{"formula": "lanthanum gallium oxide La3GaO6", "sg": "Cmc21, orthorhombic", "case": "zirconium incorporated on the lanthanum sublattice, Wyck. 4a, frac. coords. 0 0.11 0", "xc": "HSE06", "(1+/1-) thermodynamic transition level above the valence band edge [eV]": 4.22, "(1+/1-) thermodynamic transition level below the conduction band edge [eV]": 1.26}
{"formula": "magnesium cadmium telluride MgCdTe2", "sg": "P3m1, trigonal", "case": "lithium incorporated on the magnesium sublattice", "xc": "DD-RSH-CAM", "remark": "further charges may be stable", "(1+/1-) thermodynamic transition level above the valence band edge [eV]": 0.25, "(1+/1-) thermodynamic transition level below the conduction band edge [eV]": 2.54}
{"formula": "Ga2ZnSiAs4", "sg": "I-42m, tetragonal", "case": "antisite gallium on the zinc sublattice", "xc": "r²SCAN with HSE06 band edges", "(1+/0) thermodynamic transition level above the valence band edge [eV]": 1.67, "(1+/0) thermodynamic transition level below the conduction band edge [eV]": 0.01}
{"formula": "CsErZnSe3", "sg": "Cmcm", "case": "F on Se's site, site 8f at 0 0.38 0.56", "xc": "r²SCAN+rVV10 with HSE06 band edges", "remark": "4f levels left out", "(1+/1-) thermodynamic transition level above the valence band edge [eV]": 2.08, "(1+/1-) thermodynamic transition level below the conduction band edge [eV]": 0.97}
{"formula": "calcium gallium oxide CaGa2O4", "sg": "Pna21, orthorhombic", "case": "lithium incorporated on the calcium sublattice, Wyck. 4a, frac. coords. 0.18 0.49 0.05", "xc": "r²SCAN with HSE06 band edges", "(0/1-) thermodynamic transition level above the valence band edge [eV]": 1.71, "(0/1-) thermodynamic transition level below the conduction band edge [eV]": 3.16}
{"formula": "RbZn2HP2O8", "sg": "P-1, triclinic", "case": "carbon incorporated on the oxygen sublattice, atomic position 2i: 0.43, 0.7, 0.55", "xc": "r²SCAN with HSE06 band edges", "(1-/2-) thermodynamic transition level above the valence band edge [eV]": 4.76, "(1-/2-) thermodynamic transition level below the conduction band edge [eV]": 1.20}
{"formula": "reidite (ZrSiO4)", "case": "antisite silicon on the zirconium sublattice", "xc": "DD-RSH-CAM", "(3+/2+) thermodynamic transition level above the valence band edge [eV]": 1.54, "(3+/2+) thermodynamic transition level below the conduction band edge [eV]": 5.77, "(2+/0) thermodynamic transition level above the valence band edge [eV]": 2.66, "(2+/0) thermodynamic transition level below the conduction band edge [eV]": 4.65, "(0/1-) thermodynamic transition level above the valence band edge [eV]": 5.02, "(0/1-) thermodynamic transition level below the conduction band edge [eV]": 2.28}
{"formula": "SrC2O2N2", "sg": "R3c", "case": "F on O's site, site 18b at 0.17 0.42 0.54", "xc": "r²SCAN with HSE06 band edges", "remark": "further charges may be stable", "(1+/1-) thermodynamic transition level above the valence band edge [eV]": 3.06, "(1+/1-) thermodynamic transition level below the conduction band edge [eV]": 2.32}
{"formula": "Ga2MgSiAs4", "sg": "I-42m, tetragonal", "case": "arsenic vacancy", "xc": "HSE06", "remark": "further charges may be stable", "(3+/1+) thermodynamic transition level above the valence band edge [eV]": 0.02, "(3+/1+) thermodynamic transition level below the conduction band edge [eV]": 1.53, "(1+/1-) thermodynamic transition level above the valence band edge [eV]": 1.01, "(1+/1-) thermodynamic transition level below the conduction band edge [eV]": 0.54}
{"formula": "Sr2Sn intermetallic", "sg": "Pnma, orthorhombic", "case": "native tin interstitial", "xc": "r²SCAN with HSE06 band edges", "(1+/0) thermodynamic transition level above the valence band edge [eV]": 0.14, "(1+/0) thermodynamic transition level below the conduction band edge [eV]": 0.45, "(0/1-) thermodynamic transition level above the valence band edge [eV]": 0.47, "(0/1-) thermodynamic transition level below the conduction band edge [eV]": 0.13, "(1-/2-) thermodynamic transition level above the valence band edge [eV]": 0.58, "(1-/2-) thermodynamic transition level below the conduction band edge [eV]": 0.01}
{"formula": "Ca4Si2O7F2", "sg": "P21/c, monoclinic", "case": "native fluorine interstitial", "xc": "r²SCAN with HSE06 band edges", "(0/1-) thermodynamic transition level above the valence band edge [eV]": 2.28, "(0/1-) thermodynamic transition level below the conduction band edge [eV]": 4.17}
{"formula": "Cu2ScInO4", "sg": "P-3m1", "case": "In vacancy", "xc": "HSE06", "(2-/3-) thermodynamic transition level above the valence band edge [eV]": 0.81, "(2-/3-) thermodynamic transition level below the conduction band edge [eV]": 1.30}
{"formula": "calcium phosphide Ca5P8", "sg": "C2/m, monoclinic", "case": "phosphorus vacancy, atomic position 4i: 0.45, 0, 0.34", "xc": "HSE06", "(1+/0) thermodynamic transition level above the valence band edge [eV]": 1.85, "(1+/0) thermodynamic transition level below the conduction band edge [eV]": 0.03}
{"formula": "scheelite-type VYO4", "case": "vanadium vacancy", "xc": "r²SCAN with HSE06 band edges", "remark": "further charges may be stable", "(0/1-) thermodynamic transition level above the valence band edge [eV]": 2.48, "(0/1-) thermodynamic transition level below the conduction band edge [eV]": 1.92, "(1-/2-) thermodynamic transition level above the valence band edge [eV]": 2.49, "(1-/2-) thermodynamic transition level below the conduction band edge [eV]": 1.91, "(2-/5-) thermodynamic transition level above the valence band edge [eV]": 3.16, "(2-/5-) thermodynamic transition level below the conduction band edge [eV]": 1.24}
{"formula": "copper niobium oxide CuNbO3", "sg": "P21/c, monoclinic", "case": "nitrogen incorporated on the oxygen sublattice, crystallographic site 4e, x/a = 0.05, y/b = 0.06, z/c = 0.81", "xc": "r²SCAN with HSE06 band edges", "(1+/0) thermodynamic transition level above the valence band edge [eV]": 0.80, "(1+/0) thermodynamic transition level below the conduction band edge [eV]": 1.02, "(0/1-) thermodynamic transition level above the valence band edge [eV]": 1.12, "(0/1-) thermodynamic transition level below the conduction band edge [eV]": 0.70}
{"formula": "strontium tin fluoride SrSnF6", "sg": "Fm-3m, cubic", "case": "native fluorine interstitial", "xc": "r²SCAN with HSE06 band edges", "(1+/0) thermodynamic transition level above the valence band edge [eV]": 1.29, "(1+/0) thermodynamic transition level below the conduction band edge [eV]": 6.80, "(0/1-) thermodynamic transition level above the valence band edge [eV]": 2.94, "(0/1-) thermodynamic transition level below the conduction band edge [eV]": 5.16}